Crystal; Symmetry; Case; experimental value; Method; Remark; Result
Mn2Mg2S3Se; Cm; +1% uniaxial strain along [001]; -; PBEsol; doubtful; hole mass (harmonic mean over directions) 1.203 m_e
Bi2HgO4; C2/m; -; -; r2SCAN+rVV10; doubtful: it relaxed to a cell whose proportions differ from the given one's by over 8%; hole mass (harmonic mean over directions) 1.484 m_e
IBr3; P-1; at 2 GPa; -; LDA; -; hole mass (harmonic mean over directions) 1.646 m_e
In2Mg2O5; P6_3/mmc; -; -; LDA; doubtful; hole mass (harmonic mean over directions) 3.569 m_e
LiSbO2; P2_1/m; -; -; LDA; -; hole mass (harmonic mean over directions) 1.065 m_e
Al3InAsSb3; R3m; -; -; LDA; -; hole mass (harmonic mean over directions) 0.129 m_e
Al2PAs; Pmn2_1; -1.2% uniaxial strain along [010]; -; vdW-DF-cx; -; hole mass (harmonic mean over directions) 0.403 m_e
BaGe3O4; P-62c; -; -; TASK; -; hole mass (harmonic mean over directions) 0.868 m_e
Pb2SnTeO4Br2; Amm2; +2.4% biaxial strain in the (100) plane; -; r2SCAN+SOC; -; "hole mass (harmonic mean over directions) 1.252 m_e; energy relative to the unstrained cell 6.299 meV/atom; mean in-plane stress, positive in tension 1.947 GPa"
Ag2SrGeS4; Pmn2_1; -1.5% biaxial strain in the (100) plane; -; r2SCAN; -; "hole mass (harmonic mean over directions) 0.838 m_e; energy relative to the unstrained cell 1.478 meV/atom; mean in-plane stress, positive in tension -0.611 GPa"
SrHSeBr; P6_3mc; -; -; PBEsol; -; "hole mass (harmonic mean over directions) 1.234 m_e; shear modulus (Hill average) 3.45 GPa; Young's modulus (Hill average) 9.77 GPa; elastic constant C11 26.18 GPa; elastic constant C12 25.43 GPa"
Ga2S2Te; I41md; -3% biaxial strain in the (110) plane, other dimensions held; -; EV93; doubtful; hole mass (harmonic mean over directions) 0.638 m_e
Ga8P7Sb; I-42m; +1.6% biaxial strain in the (001) plane, other dimensions held; -; TPSS; -; hole mass (harmonic mean over directions) 0.181 m_e
GaBa2O3Br; P4/nmm; -; -; LDA; -; hole mass (harmonic mean over directions) 1.697 m_e
C6Br4O6Ru2; C2/m; +2.4% shear strain between [100] and [010]; -; r2SCAN+D3(BJ); doubtful; hole mass (harmonic mean over directions) 5.363 m_e
SnBeLi2Se4; I-4; at 1.5 GPa; -; LDA; -; hole mass (harmonic mean over directions) 0.470 m_e
FeCuBr2I2; P1; -; -; PBEsol; -; "hole mass (harmonic mean over directions) 1.194 m_e; shear modulus (Hill average) 6.45 GPa; Young's modulus (Hill average) 15.48 GPa; largest spin moment on one atom 3.468 μB; Poisson's ratio (Hill average) 0.201; longitudinal speed of sound in a polycrystal 1.912 km/s"
YCa2SbO6; Fm-3m; -; -; mBJ; doubtful; hole mass (harmonic mean over directions) 1.671 m_e
Al7PAs6; R3m; -; -; rev-vdW-DF2; -; hole mass (harmonic mean over directions) 0.267 m_e
Cs4RbKSb2; P-62m; -; -; r2SCAN; -; hole mass (harmonic mean over directions) 1.356 m_e
TiSHBr; R3m; -; -; r2SCAN+D3(BJ); -; "hole mass (harmonic mean over directions) 1.383 m_e; median energy of the optical transitions 4.234 eV"
C7Cl9N; Fdd2; -; -; r2SCAN+D4; doubtful; hole mass (harmonic mean over directions) 2.725 m_e
double perovskite strontium aluminum niobate; -; +1.5% biaxial strain in the (111) plane; -; r2SCAN; doubtful: the result may have an error that comes from the set-up or the analysis; hole mass (harmonic mean over directions) 1.262 m_e
chalcopyrite cadmium silicon diphosphide; -; -; hole mass = 0.7 m_e (chalcopyrite); vdW-DF-cx; -; hole mass (harmonic mean over directions) 0.272 m_e
Sc2Ge2O7 (scandium digermanate); C2/c; -; -; LDA; doubtful; hole mass (harmonic mean over directions) 3.197 m_e
GaAlRe2Si2; I-4m2; -; -; r2SCAN; doubtful; hole mass (harmonic mean over directions) 0.249 m_e
C12H12S4; P21/c; at 8 GPa; -; rVV10; doubtful: the cell isn't fully relaxed; hole mass (harmonic mean over directions) 0.586 m_e
In2Si2O7; C2/m; -4.5% biaxial strain in the (010) plane; -; AK13; doubtful; hole mass (harmonic mean over directions) 2.950 m_e
CdLiLaAs2; P3m1; +0.75% biaxial strain in the (0001) plane; -; LDA; -; hole mass (harmonic mean over directions) 0.223 m_e
Cs2K3AuO2Te; P-4m2; -; -; r2SCAN+D3(BJ)-ATM; doubtful; hole mass (harmonic mean over directions) 1.787 m_e
YLaSi2O7; C2/c; C2 order with 33% unlike pairs; -; MGGAC; doubtful; hole mass (harmonic mean over directions) 2.192 m_e
LuOH; R-3m; -; -; GAM; doubtful; hole mass (harmonic mean over directions) 0.845 m_e